Computed values

RbScO₂, thin (110)-oriented layer, slab thickness of about 10 Å, surface indexed in the ordered cell by HISS -> calculated band gap 4.59 eV
TiSb₂P₂ [Amm2] by HSE06 -> calculated band gap 0.00 eV